Calculated properties

HSE06 on r²SCAN geometries run on amorphous InGaZnO4 (a-InGaZnO4), O atom (bonded to 1 In, 1 Ga and 2 Zn; 3.72 Å from the defect) at an O vacancy holding one H (charge -1; as H on metal; the missing O was bonded to 1 In, 1 Ga and 2 Zn; nearest metals Zn at 1.9 Å, Zn at 2.1 Å, In at 2.7 Å, Ga at 2.7 Å and Zn at 3.1 Å) (remark: such values missed their lab check; a learned potential made the glass; metals trap two of the electrons, and in HSE06 such forms are almost never as stable as charge +1) finished: ¹⁷O quadrupole coupling C_Q (eQV_zz/h) = 2.88 MHz
HSE06 on r²SCAN geometries run on amorphous indium gallium zinc oxide with an atomic ratio of In:Ga:Zn = 1:3:2, O atom (bonded to 1 In, 1 Ga and 1 Zn; 2.95 Å from the defect) (the lower in coupling of 2 such) at an O vacancy holding one H (charge +1; as H on metal; the missing O was bonded to 2 In, 1 Ga and 1 Zn; nearest metals Ga at 1.7 Å, In at 2.1 Å, In at 2.6 Å, Zn at 2.6 Å and Ga at 3.7 Å) (remark: such values missed their lab check; a learned potential made the glass) finished: ¹⁷O quadrupole coupling C_Q (eQV_zz/h) = 5.11 MHz
DFT (r2SCAN) run on amorphous InZnO_x (In/Zn = 1/3), O atom (bonded to 2 In and 2 Zn; 3.49 Å from the defect) at interstitial H (charge -1; as a hydroxyl; nearest metals Zn at 2.2 Å, Zn at 2.3 Å, In at 2.5 Å, In at 2.6 Å and In at 2.6 Å) (remark: such values missed their lab check; a learned potential made the glass; it may ionize in a larger cell; metals trap two of the electrons, and in HSE06 such forms are almost never as stable as charge +1; includes a lasting rearrangement of the glass) finished: ¹⁷O quadrupole coupling C_Q (eQV_zz/h) = 2.86 MHz, η (EFG) = 0.57
LAK on r²SCAN geometries run on amorphous indium gallium zinc oxide with an atomic ratio of In:Ga:Zn = 2:1:2, O atom (bonded to 2 In and 1 Ga at 1.90 to 2.11 Å), quenched sample no. 2, free of defects (remark: such values missed their lab check; a learned potential made the glass) finished: ¹⁷O quadrupole coupling C_Q (eQV_zz/h) = 4.78 MHz
DFT (r2SCAN) run on amorphous In2O3 (a-In2O3), O atom (bonded to 3 In; 2.91 Å from the defect) at interstitial H (charge +1; as a hydroxyl; nearest metals In at 2.5 Å, In at 2.5 Å, In at 2.7 Å, In at 2.8 Å and In at 2.9 Å) (remark: such values missed their lab check; a learned potential made the glass) finished: ¹⁷O quadrupole coupling C_Q (eQV_zz/h) = 3.72 MHz, η (EFG) = 0.11
DFT (r2SCAN) run on amorphous indium gallium zinc oxide with an atomic ratio of In:Ga:Zn = 3:1:2, O atom (bonded to 1 In, 1 Ga and 3 Zn; to 1 Ga and 3 Zn without the defect; 3.02 Å from the defect) at an O vacancy (charge 0; the missing O was bonded to 1 In, 2 Ga and 1 Zn; nearest metals In at 1.7 Å, Ga at 2.0 Å, Zn at 2.1 Å, Ga at 2.2 Å and In at 3.7 Å) (remark: such values missed their lab check; a learned potential made the glass; it may ionize in a larger cell) finished: ¹⁷O quadrupole coupling C_Q (eQV_zz/h) = 2.46 MHz, η (EFG) = 0.46
DFT (r2SCAN) run on amorphous indium gallium zinc oxide with an atomic ratio of In:Ga:Zn = 2:1:1, O atom (bonded to 3 In and 1 Zn; to 3 In without the defect; 3.58 Å from the defect) at an O vacancy (charge 0; the missing O was bonded to 3 In and 1 Ga; nearest metals In at 1.5 Å, In at 1.9 Å, Ga at 2.4 Å, In at 2.8 Å and Zn at 3.2 Å) (remark: such values missed their lab check; a learned potential made the glass; includes a lasting rearrangement of the glass) finished: ¹⁷O quadrupole coupling C_Q (eQV_zz/h) = 2.95 MHz, η (EFG) = 0.79
LAK on r²SCAN geometries run on amorphous indium gallium zinc oxide with an atomic ratio of In:Ga:Zn = 4:1:1, O atom (bonded to 1 In, 1 Ga and 1 Zn at 1.83 to 2.10 Å), quenched sample no. 3, free of defects (remark: such values missed their lab check; a learned potential made the glass) finished: ¹⁷O quadrupole coupling C_Q (eQV_zz/h) = 4.45 MHz
LAK on r²SCAN geometries run on amorphous In-Ga-Zn oxide (In:Ga:Zn = 5:1:6), O atom (bonded to 1 In and 2 Zn; 3.20 Å from the defect) at an O vacancy holding one H (charge -1; as H on metal; the missing O was bonded to 2 In and 2 Zn; nearest metals Zn at 1.8 Å, In at 2.0 Å, Zn at 2.3 Å, In at 2.7 Å and In at 3.7 Å) (remark: such values missed their lab check; a learned potential made the glass; it may ionize in a larger cell; metals trap two of the electrons, and in HSE06 such forms are almost never as stable as charge +1) finished: ¹⁷O quadrupole coupling C_Q (eQV_zz/h) = -3.67 MHz
LAK on r²SCAN geometries run on amorphous In-Ga oxide (In:Ga = 1:1), O atom (bonded to 2 In and 1 Ga; 2.87 Å from the defect) at an O vacancy holding two H (charge 0; as two H on metals; the missing O was bonded to 2 In and 1 Ga; nearest metals Ga at 1.9 Å, In at 2.1 Å, In at 2.2 Å, Ga at 3.6 Å and In at 3.7 Å) (remark: such values missed their lab check; a learned potential made the glass) finished: ¹⁷O quadrupole coupling C_Q (eQV_zz/h) = 4.90 MHz
DFT (r2SCAN) run on amorphous In-Ga-Zn oxide (In:Ga:Zn = 1:1:4), O atom (bonded to 1 In and 3 Zn at 1.91 to 2.13 Å), defect-free, quenched sample 4 (remark: such values missed their lab check; a learned potential made the glass) finished: ¹⁷O quadrupole coupling C_Q (eQV_zz/h) = 3.09 MHz, η (EFG) = 0.72
LAK on r²SCAN geometries run on amorphous Ga2O3, O atom (bonded to 3 Ga; 3.99 Å from the defect) at interstitial H (charge -1; as a hydroxyl; nearest metals Ga at 2.6 Å, Ga at 2.6 Å, Ga at 2.8 Å, Ga at 2.9 Å and Ga at 3.1 Å) (remark: such values missed their lab check; a learned potential made the glass; metals trap two of the electrons, and in HSE06 such forms are almost never as stable as charge +1; includes a lasting rearrangement of the glass) finished: ¹⁷O quadrupole coupling C_Q (eQV_zz/h) = 4.51 MHz